First-principles data

crystal & symmetry & theory & E_f [eV/atom] \\
\hline
Cs2MgAs2 & Cmcm & HSEsol & -0.49 \\
SnPt2Y & P6_3/mmc & DFT (PBE) & -1.00 \\